| Compound | System | Theory | Remark | Activation barrier from the adsorbed reactant [eV] |
|---|---|---|---|---|
| dissociation of adsorbed Mo((CH3)3CN)2Cl2 into Mo((CH3)3CN)2Cl* plus Cl* on molybdenum ((110) facet) preloaded with 11.4 Si per square nanometre | 1.75 nm² of surface per periodic cell | rev-vdW-DF2 | this method missed its lab check on clean surfaces' barriers; the surface itself rearranges; an adsorbed state may be short-lived | 0.30 |
| loss of one Cl atom from adsorbed RuCl2(CO)3 to the Ru(0001) surface, leaving RuCl(CO)3* and Cl*, at a CH3 precoverage of 3.9 per nm² | 1.02 nm² of surface per periodic cell | RPBE//rev-vdW-DF2 | it may split as it lands | 0.16 |
| conversion of the ring species cyclo[C(CHCH)CH(O)CHCHCH]* to cyclo[C(CHC)CH(O)CHCHCH]* with release of H* onto Rh(100) | - | rev-vdW-DF2 | this method missed its lab check | 0.59 |